First-principles data

| Compound | Space group | Method | Remark | ΔH_mix relative to ScGe2InTe5 (P3m1) and ScGe2GaTe5 (P3m1) [meV atom⁻¹] |
|---|---|---|---|---|
| Sc2Ge4InGaTe10 | P3m1 | GGA-PBEsol | doubtful: it includes the strain energy of another functional's geometry | 1.359 |